{"formula": "single gas-phase pair of neutral Ca and Cu atoms", "case": "lowest-energy state found, ratio of the interatomic potential to the unscreened nuclear repulsion", "xc": "scalar-relativistic r²SCAN", "remark": "not checked against measurements", "screening function at r = 0.5 Å": 0.0647, "screening function at r = 0.6 Å": 0.0404, "screening function at r = 0.7 Å": 0.0260, "screening function at r = 0.8 Å": 0.0176, "screening function at r = 0.9 Å": 0.0123, "screening function at r = 1 Å": 0.00861}
{"formula": "single gas-phase pair of neutral Ti and Cr atoms", "case": "lowest-energy state found, ratio of the interatomic potential to the unscreened nuclear repulsion", "xc": "scalar-relativistic r²SCAN", "remark": "not checked against measurements", "screening function at r = 0.5 Å": 0.0657, "screening function at r = 0.6 Å": 0.0417, "screening function at r = 0.7 Å": 0.0260}
{"formula": "single gas-phase pair of neutral Cs and La atoms", "case": "lowest-energy state found, ratio of the interatomic potential to the unscreened nuclear repulsion", "xc": "scalar-relativistic r²SCAN", "remark": "not checked against measurements", "screening function at r = 0.8 Å": 0.0142, "screening function at r = 0.9 Å": 0.0103, "screening function at r = 1 Å": 0.00765, "screening function at r = 1.1 Å": 0.00585}
{"formula": "single gas-phase pair of neutral Ti and Tc atoms", "case": "lowest-energy state found, ratio of the interatomic potential to the unscreened nuclear repulsion", "xc": "scalar-relativistic r²SCAN", "remark": "not checked against measurements", "screening function at r = 0.6 Å": 0.0402, "screening function at r = 0.7 Å": 0.0269, "screening function at r = 0.8 Å": 0.0173}
{"formula": "single gas-phase pair of neutral Kr and I atoms", "case": "lowest-energy state found, ratio of the interatomic potential to the unscreened nuclear repulsion", "xc": "scalar-relativistic r²SCAN", "remark": "not checked against measurements", "screening function at r = 1.3 Å": 0.00389, "screening function at r = 1.4 Å": 0.00294, "screening function at r = 1.5 Å": 0.00222, "screening function at r = 1.6 Å": 0.00169, "screening function at r = 1.8 Å": 0.000991, "screening function at r = 2 Å": 0.000570}
{"formula": "single gas-phase pair of neutral Rb and Pb atoms", "case": "lowest-energy state found, ratio of the interatomic potential to the unscreened nuclear repulsion", "xc": "scalar-relativistic r²SCAN", "remark": "not checked against measurements; lacks spin-orbit coupling, which matters here", "screening function at r = 1.8 Å": 0.000600, "screening function at r = 2 Å": 0.000333, "screening function at r = 2.2 Å": 0.000178, "screening function at r = 2.4 Å": 7.45e-05, "screening function at r = 2.6 Å": -1.44e-06, "screening function at r = 2.8 Å": -5.15e-05}
{"formula": "single gas-phase pair of neutral Mg and Zr atoms", "case": "lowest-energy state found, ratio of the interatomic potential to the unscreened nuclear repulsion", "xc": "scalar-relativistic r²SCAN", "remark": "not checked against measurements", "screening function at r = 0.5 Å": 0.0714, "screening function at r = 0.6 Å": 0.0478, "screening function at r = 0.7 Å": 0.0330, "screening function at r = 0.8 Å": 0.0241}
{"formula": "single gas-phase pair of neutral Si and Fe atoms", "case": "lowest-energy state found, ratio of the interatomic potential to the unscreened nuclear repulsion", "xc": "scalar-relativistic r²SCAN", "remark": "not checked against measurements", "screening function at r = 1.1 Å": 0.00705, "screening function at r = 1.2 Å": 0.00473, "screening function at r = 1.3 Å": 0.00305, "screening function at r = 1.4 Å": 0.00185, "screening function at r = 1.5 Å": 0.000965, "screening function at r = 1.6 Å": 0.000317}
{"formula": "single gas-phase pair of neutral Al and Ge atoms", "case": "lowest-energy state found, ratio of the interatomic potential to the unscreened nuclear repulsion", "xc": "scalar-relativistic r²SCAN", "remark": "not checked against measurements", "screening function at r = 1.1 Å": 0.00798, "screening function at r = 1.2 Å": 0.00591, "screening function at r = 1.3 Å": 0.00431, "screening function at r = 1.4 Å": 0.00306, "screening function at r = 1.5 Å": 0.00207, "screening function at r = 1.6 Å": 0.00129}
{"formula": "single gas-phase pair of neutral Se and Nb atoms", "case": "lowest-energy state found, ratio of the interatomic potential to the unscreened nuclear repulsion", "xc": "scalar-relativistic r²SCAN", "remark": "not checked against measurements", "screening function at r = 1.3 Å": 0.00302, "screening function at r = 1.4 Å": 0.00201, "screening function at r = 1.5 Å": 0.00127, "screening function at r = 1.6 Å": 0.000712, "screening function at r = 1.8 Å": 2.83e-06, "screening function at r = 2 Å": -0.000360}
{"formula": "single gas-phase pair of neutral N and Pb atoms", "case": "lowest-energy state found, ratio of the interatomic potential to the unscreened nuclear repulsion", "xc": "scalar-relativistic r²SCAN", "remark": "not checked against measurements; lacks spin-orbit coupling, which matters here", "screening function at r = 1.4 Å": 0.00129, "screening function at r = 1.5 Å": 0.000565, "screening function at r = 1.6 Å": 7.8e-05, "screening function at r = 1.8 Å": -0.000414, "screening function at r = 2 Å": -0.000547}
{"formula": "single gas-phase pair of neutral H and Rh atoms", "case": "lowest-energy state found, ratio of the interatomic potential to the unscreened nuclear repulsion", "xc": "scalar-relativistic r²SCAN", "remark": "not checked against measurements", "screening function at r = 0.05 Å": 0.656, "screening function at r = 0.07 Å": 0.574, "screening function at r = 0.1 Å": 0.479, "screening function at r = 0.125 Å": 0.414, "screening function at r = 0.15 Å": 0.360, "screening function at r = 0.2 Å": 0.281}
{"formula": "single gas-phase pair of neutral P and Tl atoms", "case": "lowest-energy state found, ratio of the interatomic potential to the unscreened nuclear repulsion", "xc": "scalar-relativistic r²SCAN", "remark": "not checked against measurements; lacks spin-orbit coupling, which matters here", "screening function at r = 1.6 Å": 0.000860, "screening function at r = 1.8 Å": 0.000299, "screening function at r = 2 Å": 1.83e-05, "screening function at r = 2.2 Å": -0.000149, "screening function at r = 2.4 Å": -0.000221}
{"formula": "an isolated pair of neutral K and Rb atoms", "case": "lowest electronic state found, the interaction energy over the bare nuclei's repulsion", "xc": "scalar-relativistic r²SCAN", "remark": "not checked against measurements", "screening function at r = 0.25 Å": 0.191, "screening function at r = 0.3 Å": 0.150, "screening function at r = 0.35 Å": 0.121, "screening function at r = 0.4 Å": 0.0996, "screening function at r = 0.45 Å": 0.0796, "screening function at r = 0.5 Å": 0.0643}
{"formula": "an isolated pair of neutral Ne and Cd atoms", "case": "lowest electronic state found, the interaction energy over the bare nuclei's repulsion", "xc": "scalar-relativistic r²SCAN", "remark": "not checked against measurements", "screening function at r = 0.5 Å": 0.0690, "screening function at r = 0.6 Å": 0.0466, "screening function at r = 0.7 Å": 0.0325, "screening function at r = 0.8 Å": 0.0232, "screening function at r = 0.9 Å": 0.0169, "screening function at r = 1 Å": 0.0124}
{"formula": "single gas-phase pair of neutral Te and Xe atoms", "case": "lowest-energy state found, ratio of the interatomic potential to the unscreened nuclear repulsion", "xc": "scalar-relativistic r²SCAN", "remark": "not checked against measurements", "screening function at r = 0.35 Å": 0.0870, "screening function at r = 0.4 Å": 0.0698, "screening function at r = 0.45 Å": 0.0564, "screening function at r = 0.5 Å": 0.0463, "screening function at r = 0.6 Å": 0.0310, "screening function at r = 0.7 Å": 0.0217}
{"formula": "an isolated pair of neutral Al and Mn atoms", "case": "lowest electronic state found, the interaction energy over the bare nuclei's repulsion", "xc": "scalar-relativistic r²SCAN", "remark": "not checked against measurements", "screening function at r = 0.45 Å": 0.0874, "screening function at r = 0.5 Å": 0.0716, "screening function at r = 0.6 Å": 0.0503, "screening function at r = 0.7 Å": 0.0370, "screening function at r = 0.8 Å": 0.0271, "screening function at r = 0.9 Å": 0.0190}
{"formula": "single gas-phase pair of neutral Ru and Tl atoms", "case": "lowest-energy state found, ratio of the interatomic potential to the unscreened nuclear repulsion", "xc": "scalar-relativistic r²SCAN", "remark": "not checked against measurements", "screening function at r = 0.9 Å": 0.00805, "screening function at r = 1 Å": 0.00562}
{"formula": "single gas-phase pair of neutral Sr and W atoms", "case": "lowest-energy state found, ratio of the interatomic potential to the unscreened nuclear repulsion", "xc": "scalar-relativistic r²SCAN", "remark": "not checked against measurements", "screening function at r = 0.8 Å": 0.0116, "screening function at r = 0.9 Å": 0.00805, "screening function at r = 1 Å": 0.00561}
{"formula": "single gas-phase pair of neutral Kr and In atoms", "case": "lowest-energy state found, ratio of the interatomic potential to the unscreened nuclear repulsion", "xc": "scalar-relativistic r²SCAN", "remark": "not checked against measurements", "screening function at r = 0.7 Å": 0.0245, "screening function at r = 0.8 Å": 0.0171, "screening function at r = 0.9 Å": 0.0119, "screening function at r = 1 Å": 0.00832, "screening function at r = 1.1 Å": 0.00598, "screening function at r = 1.2 Å": 0.00439}
{"formula": "an isolated pair of neutral As and Ta atoms", "case": "lowest electronic state found, the interaction energy over the bare nuclei's repulsion", "xc": "scalar-relativistic r²SCAN", "remark": "not checked against measurements", "screening function at r = 0.8 Å": 0.0111, "screening function at r = 0.9 Å": 0.00764}
{"formula": "single gas-phase pair of neutral Cd and La atoms", "case": "lowest-energy state found, ratio of the interatomic potential to the unscreened nuclear repulsion", "xc": "scalar-relativistic r²SCAN", "remark": "not checked against measurements", "screening function at r = 0.8 Å": 0.0148, "screening function at r = 0.9 Å": 0.0104, "screening function at r = 1 Å": 0.00725}
{"formula": "an isolated pair of neutral Ca and Co atoms", "case": "lowest electronic state found, the interaction energy over the bare nuclei's repulsion", "xc": "scalar-relativistic r²SCAN", "remark": "not checked against measurements", "screening function at r = 0.5 Å": 0.0655, "screening function at r = 0.6 Å": 0.0412, "screening function at r = 0.7 Å": 0.0258}
{"formula": "single gas-phase pair of neutral B and Tc atoms", "case": "lowest-energy state found, ratio of the interatomic potential to the unscreened nuclear repulsion", "xc": "scalar-relativistic r²SCAN", "remark": "not checked against measurements; r2SCAN's free Tc atom has a configuration that isn't the lowest in CCSD(T)", "screening function at r = 0.7 Å": 0.0355, "screening function at r = 0.8 Å": 0.0238, "screening function at r = 0.9 Å": 0.0156, "screening function at r = 1 Å": 0.00986, "screening function at r = 1.1 Å": 0.00572, "screening function at r = 1.2 Å": 0.00283}
{"formula": "single gas-phase pair of neutral O and Ta atoms", "case": "lowest-energy state found, ratio of the interatomic potential to the unscreened nuclear repulsion", "xc": "scalar-relativistic r²SCAN", "remark": "not checked against measurements; lacks spin-orbit coupling, which matters here", "screening function at r = 0.8 Å": 0.0136, "screening function at r = 0.9 Å": 0.00847, "screening function at r = 1 Å": 0.00511, "screening function at r = 1.1 Å": 0.00283, "screening function at r = 1.2 Å": 0.00120, "screening function at r = 1.3 Å": 5.24e-05}
{"formula": "an isolated pair of neutral S and Y atoms", "case": "lowest electronic state found, the interaction energy over the bare nuclei's repulsion", "xc": "scalar-relativistic r²SCAN", "remark": "not checked against measurements", "screening function at r = 0.2 Å": 0.253, "screening function at r = 0.25 Å": 0.194, "screening function at r = 0.3 Å": 0.152, "screening function at r = 0.35 Å": 0.123, "screening function at r = 0.4 Å": 0.101, "screening function at r = 0.45 Å": 0.0828}
{"formula": "single gas-phase pair of neutral Li and S atoms", "case": "lowest-energy state found, ratio of the interatomic potential to the unscreened nuclear repulsion", "xc": "scalar-relativistic r²SCAN", "remark": "not checked against measurements", "screening function at r = 0.25 Å": 0.291, "screening function at r = 0.3 Å": 0.247, "screening function at r = 0.35 Å": 0.207, "screening function at r = 0.4 Å": 0.172, "screening function at r = 0.45 Å": 0.142, "screening function at r = 0.5 Å": 0.117}
{"formula": "single gas-phase pair of neutral O and Re atoms", "case": "lowest-energy state found, ratio of the interatomic potential to the unscreened nuclear repulsion", "xc": "scalar-relativistic r²SCAN", "remark": "not checked against measurements; lacks spin-orbit coupling, which matters here", "screening function at r = 1.4 Å": -0.000443, "screening function at r = 1.5 Å": -0.000821}
{"formula": "single gas-phase pair of neutral Ne and Al atoms", "case": "lowest-energy state found, ratio of the interatomic potential to the unscreened nuclear repulsion", "xc": "scalar-relativistic r²SCAN", "remark": "not checked against measurements", "screening function at r = 0.9 Å": 0.0250, "screening function at r = 1 Å": 0.0165, "screening function at r = 1.1 Å": 0.0110, "screening function at r = 1.2 Å": 0.00746, "screening function at r = 1.3 Å": 0.00516, "screening function at r = 1.4 Å": 0.00367}
{"formula": "single gas-phase pair of neutral Kr and Hf atoms", "case": "lowest-energy state found, ratio of the interatomic potential to the unscreened nuclear repulsion", "xc": "scalar-relativistic r²SCAN", "remark": "not checked against measurements; lacks spin-orbit coupling, which matters here", "screening function at r = 1.8 Å": 0.000478, "screening function at r = 2 Å": 0.000254, "screening function at r = 2.2 Å": 0.000136, "screening function at r = 2.4 Å": 7.54e-05, "screening function at r = 2.6 Å": 4.41e-05, "screening function at r = 2.8 Å": 2.59e-05}
{"formula": "an isolated pair of neutral Be and Mn atoms", "case": "lowest electronic state found, the interaction energy over the bare nuclei's repulsion", "xc": "scalar-relativistic r²SCAN", "remark": "not checked against measurements", "screening function at r = 0.1 Å": 0.509, "screening function at r = 0.125 Å": 0.447, "screening function at r = 0.15 Å": 0.395, "screening function at r = 0.2 Å": 0.309, "screening function at r = 0.25 Å": 0.240, "screening function at r = 0.3 Å": 0.188}
{"formula": "single gas-phase pair of neutral Mn and Hf atoms", "case": "lowest-energy state found, ratio of the interatomic potential to the unscreened nuclear repulsion", "xc": "scalar-relativistic r²SCAN", "remark": "not checked against measurements; lacks spin-orbit coupling, which matters here", "screening function at r = 1.6 Å": 0.000152, "screening function at r = 1.8 Å": -3.22e-05, "screening function at r = 2 Å": -8.72e-05}